Calculated properties

1. ordered MoS$_{1.5}$Se$_{0.5}$ (Pm): r²SCAN+D3(BJ) lattice constant a 5.545 Å, lattice constant b 3.204 Å, lattice constant c 6.501 Å, density 5.502 g/cm³, mean distance to the nearest neighbour 2.420 Å, β of the conventional cell 106.4 °